Computed values

TiO₂(101) [I4₁/amd]/HfSe₂(0001) [P3̄m1] interface by r²SCAN+rVV10 → work of separation 0.286 J/m², shortest distance across 2.87 Å, interface dipole 0.128 eV
InP(110) [F4̄3m]/Sr₂PdO₃(001) [Immm] interface by r²SCAN+rVV10 → work of separation 0.637 J/m², shortest distance across 2.26 Å, interface dipole 2.34 eV
ZrTe₂(0001) [P3̄m1]/HfTe₂(0001) [P3̄m1] interface by r²SCAN+rVV10 → work of separation 0.347 J/m², shortest distance across 3.98 Å, contact potential 0.153 eV
RbF(100) [Fm3̄m]/SrTiO₃(110) [Pm3̄m] interface, lattice match 3 by r²SCAN+rVV10 → work of separation 0.565 J/m², shortest distance across 1.99 Å, interface dipole -2.63 eV
P63/mmc Ti(10-10) on I41/amd SrCu2O2(100) by r²SCAN+rVV10 (remark: this method failed a lab check: work of separation) → work of separation 3.28 J/m²
SrWO₄(001) [I4₁/a]/Cu₃VSe₄(110) [P4̄3m] interface, lattice match 2 by r²SCAN+rVV10 → work of separation 0.475 J/m², shortest distance across 1.92 Å, interface dipole -0.650 eV
Ni(100) [Fm3̄m]/LiF(100) [Fm3̄m] interface by r²SCAN+rVV10 (remark: this method failed a lab check: work of separation) → work of separation 0.432 J/m²
Ti(0001) on AlF3(01−12) (rhombohedral trifluoride structure) by r²SCAN+rVV10 (remark: this method failed a lab check: a work of adhesion's change between two substrates) → work of separation 1.39 J/m², work of adhesion (at most twice the metal's surface energy) 1.39 J/m², contact angle 115 degrees
Au(111) [Fm3̄m]/CaMoO₄(112) [I4₁/a] interface by r²SCAN+rVV10 (remark: this method failed a lab check: work of separation) → work of separation 0.483 J/m²
LiF(100) [Fm3̄m]/MgAl₂C₂(0001) [P3̄m1] interface by r²SCAN+rVV10 → work of separation 0.507 J/m², shortest distance across 2.07 Å, interface dipole -1.66 eV
P-6m2 WC(10-10) on Pm-3n Nb3Ge(110) by r²SCAN+rVV10 → work of separation 4.79 J/m², shortest distance across 2.01 Å, contact potential 1.74 eV
Ru(0001) [P6₃/mmc]/MgSb₂O₆(101) [P4₂/mnm] interface by r²SCAN+rVV10 (remark: this method failed a lab check: work of separation) → work of separation 1.50 J/m²
YSi(010) [Cmcm]/Ru₇B₃(0001) [P6₃mc] interface by r²SCAN+rVV10 → work of separation 3.30 J/m², shortest distance across 2.42 Å, contact potential -2.23 eV
PbF₂(111) [Fm3̄m]/SbI₃(0001) [R3̄] interface by r²SCAN+rVV10 → work of separation 0.305 J/m², shortest distance across 3.58 Å, interface dipole 0.160 eV
P-3m1 MgI2(01-11) on Pnma CsPbBr3(010) by r²SCAN+rVV10 → work of separation 0.377 J/m², shortest distance across 2.70 Å, interface dipole 0.466 eV
P42/n Nb3Si(100) on I4/mmm Ba4Sb2O(001) by r²SCAN+rVV10 (remark: this method failed a lab check: work of separation) → work of separation 1.49 J/m²